Computed values

Crystal  System  Method  Remark  Result
sp²-bonded amorphous BN  one Ar atom, diffusion bottleneck in one simulation cell, ring of 8 B + 8 N, center 2.03 Å from the nearest unperturbed host atom, closest contact d(Ar–B) = 2.45 Å  r2SCAN on r2SCAN+rVV10 geometries  not checked against measurements; the glass is a bond-switching model  activation energy for permeation, from the gas phase to the top of the easiest path through the glass 2.26 eV; overall diffusion barrier along the optimal minimum-energy path (MEP) through the glass, referenced to the lowest-energy site 1.91 eV
reduced-density amorphous SiO2  one triplet O2 molecule, at one supercell's bottleneck, with a closest O–O contact of 3.04 Å and its centre 3.41 Å from the nearest atom of the empty host  r2SCAN on r2SCAN+rVV10 geometries  not checked against measurements; the glass is a bond-switching model; the search can miss sites where the gas takes an electron or reacts; the top is approximate, as no saddle converged  activation energy for permeation, from the gas phase to the top of the easiest path through the glass -0.05 eV; overall diffusion barrier along the optimal minimum-energy path (MEP) through the glass, referenced to the lowest-energy site 0.06 eV
carbon-bridged OSG (SiCOH) with bridging CH2:O = 1:3 (model Si32C16O48H32)  one triplet O2 molecule, bottleneck of the migration path in one cell (ring of 7 Si, 7 O), centred 2.43 Å from the nearest unperturbed host atom, with a shortest contact of 2.67 Å between O and O  PBE0-D3(BJ) on r2SCAN+rVV10 geometries  not checked against measurements; the glass is a bond-switching model; the search can miss sites where the gas takes an electron or reacts  activation energy for permeation, from the gas phase to the top of the easiest path through the glass 0.36 eV; overall diffusion barrier along the optimal minimum-energy path (MEP) through the glass, referenced to the lowest-energy site 0.51 eV
glassy Si4O5N2  one Cl2 molecule, passing through a ring of 8 Si, 2 N and 6 O at one periodic cell's bottleneck, centred 1.82 Å from the nearest atom of the undisturbed structure, closest contact 2.64 Å between Cl of the gas and O of the glass  r2SCAN+rVV10  not checked against measurements; a learned potential made the glass; for the intact gas, which may also react with the glass  activation energy for permeation, from the gas phase to the top of the easiest path through the glass 1.90 eV; overall diffusion barrier along the optimal minimum-energy path (MEP) through the glass, referenced to the lowest-energy site 1.88 eV; ZPE-corrected minus uncorrected permeation barrier 0.04 eV